DFT results

Q: What does PBEsol on HSE06 geometries give for the Cl(C)–P(Si) pair in 4H-SiC (4H polytype, charge +1, spin 1/2, on the hexagonal site of C and the hexagonal site of Si, about Cs symmetry, nucleus: C with 4 Si at 1.86 to 1.89 Å, 4.39 Å from the atom with the most spin, mean of 2 alike)?
A: The isotropic HFCC for ¹³C is 24.4 MHz, the ¹³C anisotropic hyperfine parameter b (A∥ = a + 2b) is 0.91 MHz and the net spin within the atom's Voronoi cell is 0.013 electrons.